Within DFT-r2SCAN, CrMoN2 (P-3m1) (P-3m1 order with 12% unlike pairs) (remark: doubtful: it includes the strain energy of another functional's geometry) is found to have an energy relative to the P3m1 order with 12% unlike pairs of 1.045 meV/atom.
Within DFT-PBE, WMoN2 (P-3m1) (remark: doubtful: it includes the strain energy of another functional's geometry) is found to have an energy relative to the P3m1 order with 12% unlike pairs of 0.670 meV/atom.